(110) surface of MgF2, reaction MgCl* + F* → Mg vacancy + MgFCl(g) at a top Mg atom (originally bonded to 5 F), periodic surface cell, 1.58 nm² in area; RPBE//r2SCAN+rVV10 (remark: not checked against measurements; a state may be metastable); energy required for desorption of the etch product 3.08 eV
Si(110):H with one H on every top-layer Si atom, after uptake of 2.4 HF per nm², removal of one surface atom as SiF3(g), periodic surface cell, 1.25 nm² in area; RPBE//r2SCAN+rVV10 (remark: not checked against measurements; a rebuilt layer, which a real surface needn't reach; an upper bound); removal energy at the easiest site found, with any ligands taken from the surface 2.49 eV